Computed values

Calculations on Ta on the Si site (Ta_Si) in β-Si3N4 (net charge +1 per defect, number density 1 x 10^20/cm^3, scattering by free charge carriers excluded) with r2SCAN + T-matrix and Boltzmann transport (remark: this method missed its lab check on dopants that give free carriers; the defect's scattering is probably a little low; this method makes the pure crystal's conductivity far too high) yield a κ_lat perpendicular to c at 300 K of 45.5 W m⁻¹ K⁻¹ and a lattice thermal conductivity along the c axis at 300 K of 88.2 W m⁻¹ K⁻¹. With r2SCAN + T-matrix and Boltzmann transport, we obtain for Co on the Mg site (Co_Mg) in rock-salt MgO (charge state +1, free-carrier scattering neglected) (remark: this method missed its lab check on dopants that give free carriers; the defect's scattering is probably a little low) a phonon thermal conductivity at 300 K and a defect density of 1 × 10¹⁷ cm⁻³ of 53.8 W m⁻¹ K⁻¹, a 300 K lattice thermal conductivity at a defect density of 1E18 cm-3 of 53.7 W m⁻¹ K⁻¹, a κ_ph (T = 300 K, n_def = 1 × 10¹⁹ cm⁻³) of 52.9 W m⁻¹ K⁻¹, a lattice contribution to the thermal conductivity at 300 K with 1 × 10²⁰ defects per cm³ of 47.1 W m⁻¹ K⁻¹ and a 300 K lattice thermal conductivity at a defect density of 1E21 cm-3 of 29.4 W m⁻¹ K⁻¹. With HSE06 (partly with r2SCAN force constants) + T-matrix and Boltzmann transport, we obtain for Hf on the In site (Hf_In) in zinc-blende InAs (net charge +1 per defect, number density 1 x 10^20/cm^3, scattering by free charge carriers excluded) (remark: the same calculation in r2SCAN missed its lab check on dopants that give free carriers; the defect's scattering is probably a little low) a κ_ph at 300 K for a 20 nm phonon-boundary scattering length of 2.96 W m⁻¹ K⁻¹, a κ_ph at 300 K for a 100 nm phonon-boundary scattering length of 6.11 W m⁻¹ K⁻¹ and a κ_ph at 300 K for a 1000 nm phonon-boundary scattering length of 11.5 W m⁻¹ K⁻¹. With PBEsol (partly with r2SCAN force constants) + T-matrix and Boltzmann transport, we obtain for an interstitial C atom (C_i) in wurtzite AlN (net charge -2 per defect, number density 1 x 10^20/cm^3, scattering by free charge carriers excluded) (remark: the same calculation in r2SCAN missed its lab check on dopants that give free carriers; the defect's scattering is probably a little low; from a small supercell, whose images affect the defect strongly) a κ_lat perpendicular to c at 300 K of 129 W m⁻¹ K⁻¹ and a lattice thermal conductivity along the c axis at 300 K of 116 W m⁻¹ K⁻¹. With HSE06 (partly with r2SCAN force constants) + T-matrix and Boltzmann transport, we obtain for V on Zn's site in ZnInGaO4 in R3m (ordered model, charge +3, no free-carrier scattering, 1e20 defects/cm³) (remark: the same calculation in r2SCAN missed its lab check on dopants that give free carriers; the defect's scattering is probably a little low; the real, disordered material conducts heat much less well) a κ_lat perpendicular to c at 300 K of 19.2 W m⁻¹ K⁻¹ and a lattice thermal conductivity along the c axis at 300 K of 13.5 W m⁻¹ K⁻¹. Calculations on interstitial N in C in Fd-3m (neutral, 1 unpaired electron, 1e20 defects/cm³) with HSE06 (partly with r2SCAN force constants) + T-matrix and Boltzmann transport (remark: the same calculation in r2SCAN missed its lab check; leaves out scattering by the defect's spin or reorientation; from a small supercell, whose images affect the defect strongly) yield a lattice thermal conductivity κ_L at 300 K with the defect modeled as a massless force-constant perturbation of 1120 W m⁻¹ K⁻¹. Calculations on Te on the C site (Te_C) in 4H-SiC (4H structure, k site of the C sublattice, defect charge +2, phonon-carrier scattering excluded, isotropic average) with r2SCAN + T-matrix and Boltzmann transport (remark: this method missed its lab check on dopants that give free carriers; the defect's scattering is probably a little low; rough, as it's largely extrapolated to long waves) yield a 300 K lattice thermal conductivity at a defect density of 1E21 cm-3 of 44.7 W m⁻¹ K⁻¹. With PBEsol (partly with r2SCAN force constants) + T-matrix and Boltzmann transport, we obtain for Ge on In's site in wurtzite InN in P63mc (charge +1, no free-carrier scattering, 1e20 defects/cm³, averaged over directions) (remark: the same calculation in r2SCAN missed its lab check on dopants that give free carriers; the host's gap nearly or wholly closes in this functional) a phonon thermal conductivity at 300 K with the defect's mass mismatch but unchanged force constants of 86.3 W m⁻¹ K⁻¹. Calculations on Mg on the Zn site (Mg_Zn) in wurtzite ZnO in P6_3mc (defect charge q = 0, n_def = 1 × 10^20 cm^-3, orientation-averaged) with HSE06 (partly with r2SCAN force constants) + T-matrix and Boltzmann transport (remark: the same calculation in r2SCAN missed its lab check) yield a κ_ph at 300 K for a 20 nm phonon-boundary scattering length of 10.2 W m⁻¹ K⁻¹, a κ_ph at 300 K for a 100 nm phonon-boundary scattering length of 20.3 W m⁻¹ K⁻¹ and a κ_ph at 300 K for a 1000 nm phonon-boundary scattering length of 35.3 W m⁻¹ K⁻¹. Calculations on Ge on Al's site in α-Al2O3 in R-3c (charge -1, no free-carrier scattering, 1e20 defects/cm³, averaged over directions) with HSE06 (partly with r2SCAN force constants) + T-matrix and Boltzmann transport (remark: the same calculation in r2SCAN missed its lab check on dopants that give free carriers; the defect's scattering is probably a little low) yield a lattice thermal conductivity at 300 K with defect scattering from force-constant changes only of 30.3 W m⁻¹ K⁻¹. With r2SCAN + T-matrix and Boltzmann transport, we obtain for Zr on the In site (Zr_In) in zinc-blende InP (net charge +1 per defect, number density 1 x 10^20/cm^3, scattering by free charge carriers excluded) (remark: this method missed its lab check on dopants that give free carriers; the defect's scattering is probably a little low) a κ_ph at 300 K for a 20 nm phonon-boundary scattering length of 4.14 W m⁻¹ K⁻¹, a κ_ph at 300 K for a 100 nm phonon-boundary scattering length of 9.57 W m⁻¹ K⁻¹ and a κ_ph at 300 K for a 1000 nm phonon-boundary scattering length of 19.2 W m⁻¹ K⁻¹. Calculations on arsenic vacancies in cubic AlAs (charge state +1, free-carrier scattering neglected) with HSE06 (partly with r2SCAN force constants) + T-matrix and Boltzmann transport (remark: the same calculation in r2SCAN missed its lab check on dopants that give free carriers; the defect's scattering is probably a little low; a lower structure may have been missed; this charge state may not be the stable one; rough, as an atom is too loosely held to be harmonic) yield a phonon thermal conductivity at 300 K and a defect density of 1 × 10¹⁷ cm⁻³ of 98.5 W m⁻¹ K⁻¹, a 300 K lattice thermal conductivity at a defect density of 1E18 cm-3 of 90.4 W m⁻¹ K⁻¹, a κ_ph (T = 300 K, n_def = 1 × 10¹⁹ cm⁻³) of 60.6 W m⁻¹ K⁻¹, a lattice contribution to the thermal conductivity at 300 K with 1 × 10²⁰ defects per cm³ of 20.1 W m⁻¹ K⁻¹ and a 300 K lattice thermal conductivity at a defect density of 1E21 cm-3 of 4.55 W m⁻¹ K⁻¹. With HSE06 (partly with r2SCAN force constants) + T-matrix and Boltzmann transport, we obtain for Zr on the In site (Zr_In) in bixbyite In2O3 (1 × 10²⁰ cm⁻³ defects in the +1 charge state on C2 indium sites, excluding phonon scattering by free carriers) (remark: the same calculation in r2SCAN missed its lab check on dopants that give free carriers; the defect's scattering is probably a little low) a lattice thermal conductivity at 300 K with defect scattering from force-constant changes only of 12.5 W m⁻¹ K⁻¹. With HSE06 (partly with r2SCAN force constants) + T-matrix and Boltzmann transport, we obtain for Cr on B's site in cubic BAs in F-43m (charge +1, 2 unpaired electrons, no free-carrier scattering) (remark: the same calculation in r2SCAN missed its lab check on dopants that give free carriers; leaves out scattering by the defect's spin or reorientation; from a small supercell, whose images affect the defect strongly) a phonon thermal conductivity at 300 K and a defect density of 1 × 10¹⁷ cm⁻³ of 1580 W m⁻¹ K⁻¹, a 300 K lattice thermal conductivity at a defect density of 1E18 cm-3 of 1250 W m⁻¹ K⁻¹, a κ_ph (T = 300 K, n_def = 1 × 10¹⁹ cm⁻³) of 498 W m⁻¹ K⁻¹ and a lattice contribution to the thermal conductivity at 300 K with 1 × 10²⁰ defects per cm³ of 125 W m⁻¹ K⁻¹. With r2SCAN + T-matrix and Boltzmann transport, we obtain for Na on the Ga site (Na_Ga) in zinc-blende GaAs (net charge -2 per defect, number density 1 x 10^20/cm^3, scattering by free charge carriers excluded) (remark: this method missed its lab check on dopants that give free carriers) a phonon thermal conductivity at 300 K with the defect's mass mismatch but unchanged force constants of 36.8 W m⁻¹ K⁻¹. With r2SCAN + T-matrix and Boltzmann transport, we obtain for Al on the Ga site (Al_Ga) in α-GaN (defect charge q = 0, n_def = 1 × 10^20 cm^-3, orientation-averaged) (remark: this method missed its lab check) a phonon thermal conductivity at 300 K with the defect's mass mismatch but unchanged force constants of 176 W m⁻¹ K⁻¹ and a lattice thermal conductivity at 300 K with defect scattering from force-constant changes only of 229 W m⁻¹ K⁻¹. With PBEsol (partly with r2SCAN force constants) + T-matrix and Boltzmann transport, we obtain for interstitial Si in BN in F-43m (neutral, 1e20 defects/cm³) (remark: the same calculation in r2SCAN missed its lab check; from a small supercell, whose images affect the defect strongly) a lattice thermal conductivity κ_L at 300 K with the defect modeled as a massless force-constant perturbation of 255 W m⁻¹ K⁻¹. With PBEsol (partly with r2SCAN force constants) + T-matrix and Boltzmann transport, we obtain for Ge on the P site (Ge_P) in B3 AlP (net charge -1 per defect, number density 1 x 10^20/cm^3, scattering by free charge carriers excluded) (remark: the same calculation in r2SCAN missed its lab check on dopants that give free carriers; the defect's scattering is probably a little low) a lattice thermal conductivity at 300 K with defect scattering from force-constant changes only of 70.5 W m⁻¹ K⁻¹. With PBEsol (partly with r2SCAN force constants) + T-matrix and Boltzmann transport, we obtain for Mo on the Hf site (Mo_Hf) in baddeleyite-type HfO2 (charge state +2, free-carrier scattering neglected, defect concentration 1×10²⁰ cm⁻³, lattice parameters a < b < c) (remark: the same calculation in r2SCAN missed its lab check on dopants that give free carriers; the defect's scattering is probably a little low; the host's anharmonic force constants fit less well than usual) a lattice thermal conductivity along the a axis at 300 K of 11.7 W m⁻¹ K⁻¹, a lattice thermal conductivity along the b axis at 300 K of 13.4 W m⁻¹ K⁻¹ and a lattice thermal conductivity perpendicular to the ab plane at 300 K of 10.2 W m⁻¹ K⁻¹. With r2SCAN + T-matrix and Boltzmann transport, we obtain for a substitutional Sn atom (Sn_Si) in c-Si (neutral defects at 1e20 cm⁻³) (remark: this method missed its lab check) a phonon thermal conductivity at 300 K with the defect's mass mismatch but unchanged force constants of 76.5 W m⁻¹ K⁻¹ and a lattice thermal conductivity at 300 K with defect scattering from force-constant changes only of 146 W m⁻¹ K⁻¹. With PBEsol (partly with r2SCAN force constants) + T-matrix and Boltzmann transport, we obtain for P on the O site (P_O) in wurtzite BeO in P6_3mc (q = -1, without phonon-carrier scattering, orientational average) (remark: the same calculation in r2SCAN missed its lab check on dopants that give free carriers; the defect's scattering is probably a little low; the change in the bonds probably reaches beyond the atoms calculated) a phonon thermal conductivity at 300 K and a defect density of 1 × 10¹⁷ cm⁻³ of 370 W m⁻¹ K⁻¹, a 300 K lattice thermal conductivity at a defect density of 1E18 cm-3 of 365 W m⁻¹ K⁻¹, a κ_ph (T = 300 K, n_def = 1 × 10¹⁹ cm⁻³) of 322 W m⁻¹ K⁻¹, a lattice contribution to the thermal conductivity at 300 K with 1 × 10²⁰ defects per cm³ of 180 W m⁻¹ K⁻¹ and a 300 K lattice thermal conductivity at a defect density of 1E21 cm-3 of 65.5 W m⁻¹ K⁻¹.